crystal & symmetry & case & functional & remark & result \\
\hline
Ge2ON2 & Cmc2_1 & Ni on the Ge site (NiGe) & r²SCAN with HSE06 band edges & - & emission FWHM at 300 K for electron capture in charge state 0 0.50 eV \\
orthorhombic MgSiN2 & Pna21 & O on N's site, site 4a at 0.05 0.6 0.36, in the growth that favours it most & r²SCAN with HSE06 band edges & - & formation energy in the +1 charge state with the Fermi level at the valence band maximum -2.16 eV; formation energy in the -1 charge state with the Fermi level at the valence band maximum 7.64 eV; formation energy in the -2 charge state with the Fermi level at the valence band maximum 13.64 eV \\
Mg2MoB6 & P6/mmm & (11-21)-oriented surface, terminated by 3 B, with Mg2Mo beneath & r2SCAN & - & γ_surf 2.2 J/m² \\
ZnTe & F-43m & Ca migration by the vacancy mechanism, zinc-blende, on Zn's site, paired with a vacancy of Zn, charge -2 & r2SCAN & - & barrier to long-range migration in three dimensions 1.65 eV; max. ETS over solute jumps 0.35 eV \\
La4310 (La4Ni3O10) & Cmce & - & r²SCAN+U & - & E_form -2.7 eV/atom \\
leiteite (zinc metaarsenite) & - & As vacancy (VAs), site 4e at 0.01 0.73 0.09, in the growth that favours it most & r²SCAN+rVV10 with HSE06 band edges & - & formation energy in the -1 charge state with the Fermi level at the valence band maximum 4.76 eV; formation energy in the -3 charge state with the Fermi level at the valence band maximum 11.89 eV \\
CeZn3 & Pnma & (001)-oriented surface, Ce-terminated, with Zn beneath & r2SCAN & - & direction-averaged surface stress (tensile positive) 0.5 N/m \\
Ag2CdSiTeS3 & Cm & (110)-oriented surface, terminated by a half-occupied layer of Te, with Ag beneath, from the bulk band edges & r2SCAN & - & ionization potential (IP) 5.8 eV \\
Al7BN8 & Cm & Al self-interstitial (Al_i) & r²SCAN with HSE06 band edges & - & ZPL energy for electron capture by the +3 charge state 2.99 eV; E_rel (e⁻ capture at q = +3) 1.25 eV; average phonon energy ⟨ħω⟩ for electron trapping at a defect of charge +3 79 meV; lower bound on the Huang–Rhys factor S for electron capture in charge state +3 15.8; classical barrier for electron capture by multiphonon emission at a center of charge +3 0.61 eV; PL peak position for radiative electron capture by the +3 charge state 1.74 eV \\
Eu(NH3)2(BH4)2 & Pbcn & - & r²SCAN+rVV10 & - & layer thickness between outermost atomic planes 5.96 Å; repeat distance per layer in the bulk 6.18 Å; min. interlayer contact length 2.22 Å \\
L10 CoPt & P4/mmm & dilute Ru solute & r2SCAN & it replaces Co; with a chemical potential of -0.1 eV for the replaced atom & impurity solution energy relative to its pure element 0.50 eV \\
LaSiP3 & P2_1/c & P vacancy (VP), site 4e at 0.32 0.71 0.74, in the growth that favours it most & r²SCAN with HSE06 band edges & further charges may be stable & formation energy in the +2 charge state with the Fermi level at the valence band maximum 1.32 eV; formation energy in the +1 charge state with the Fermi level at the valence band maximum 0.99 eV; formation energy in the 0 charge state with the Fermi level at the valence band maximum 2.24 eV \\